First-principles data

## HfIn₃N₄ [Pm3̄m]
HSE results
electronic density of states near the Fermi level (within about 0.2 eV): 0.243 states/eV per atom

## Ca₃Hg₂Ga [P4/mmm]
GGA-PBEsol results
electronic density of states near the Fermi level (within about 0.2 eV): 0.507 states/eV per atom

## Zr2TiNb6 [Fmmm], at 6 GPa
HSEsol results
electronic density of states near the Fermi level (within about 0.2 eV): 1.134 states/eV per atom

## V₂CSn MAX phase [P6₃/mmc]
rVV10 results
electronic density of states near the Fermi level (within about 0.2 eV): 0.754 states/eV per atom